First-principles data

| formula | symmetry | system | theory | remark | substitutional energy [eV] |
|---|---|---|---|---|---|
| ilmenite CdSnO3 | - | beryllium substituting for tin, substituted fraction x = 1/8 | r2SCAN | - | 3.33 |
| Zr4WZn3 | P4/mmm | Al substituting for Zn (next to 1 W, 5 Zn and 8 Zr), 1 in 12 | optPBE-vdW | doubtful: it includes the strain energy of another functional's geometry | -0.37 |